First-principles data

Q: What does LDA give for the point defect Au_Fe in FeRh2Se4 (space group No. 2) (1/4 substitution) (remark: doubtful: the moment doesn't fit the electron count, so bands are partly filled on this k-mesh)?
A: The net spin magnetization integrated over the cell is 3.177 Bohr magnetons and the largest local spin magnetic moment μ_spin is 3.018 Bohr magnetons.

Q: What does HSE06 give for the (11-20) face of ScNbN2 (space group No. 194) (4.6 Å thick layer)?
A: The calculated E_gap is 0.00 eV.

Task: estimate the r²SCAN+D3(BJ)-ATM+SOC result for HfZr3Ti4N8 (space group No. 160).
Answer: density of electronic states g(E) within roughly 0.4 eV on either side of the Fermi level 0.375 states/eV per atom

Task: estimate the mTASK result for Hf2TaAu (space group No. 123).
Answer: density of electronic states g(E) within roughly 0.4 eV on either side of the Fermi level 0.792 states/eV per atom

Q: What does r²SCAN-L give for the point defect Ca_W in 2H-tungsten telluride (1/8 substitution) (remark: doubtful: it includes the strain energy of another functional's geometry)?
A: The substitutional energy is -0.12 eV.

Task: estimate the OFR2 result for FeCo3B4 (space group No. 36).
Answer: net magnetic moment μ 0.11 μ_B/atom

Task: estimate the r2SCAN result for the neutral point defect V_O in CsRb2IrO4 (space group No. 119) (periodic cell with 32 atoms) (remark: doubtful).
Answer: net spin magnetization integrated over the cell 6 Bohr magnetons

Q: What does PBEsol give for a neutral As-on-Sb antisite (3-fold site) in a sheet of Sb3AsS6 (40-atom cell)?
A: The calculated largest gap near E_F is 0.949 eV and the calculated ε(lowest unoccupied) − ε(highest occupied) is 0.949 eV.

Q: What does r2SCAN give for the (11-20) face of Sc3O (space group No. 182) (8.4 Å thick layer)?
A: The work function is 2.99 eV.

Task: estimate the r2SCAN result for Cu4SnSiS6 (space group No. 8).
Answer: density ρ 4.390 g cm⁻³, average nearest-neighbor distance 2.228 angstrom, lattice parameter along the a axis 6.494 angstrom, b 11.22 angstrom, cell length c 6.495 angstrom and lattice angle β of the conventional cell 108.5 °

Task: estimate the PBEsol result for Cs2Ni3Te4 (space group No. 69).
Answer: bulk elastic modulus 19 GPa

Task: estimate the HSE06 result for Rh3NiZn4 (space group No. 123).
Answer: density of electronic states g(E) within roughly 0.4 eV on either side of the Fermi level 0.333 states/eV per atom, shear modulus (VRH average) 79.58 GPa, VRH-averaged elastic modulus E 207.3 GPa, elastic stiffness constant C11 242.4 GPa, elastic stiffness constant C12 141.4 GPa and elastic stiffness constant C13 139.5 GPa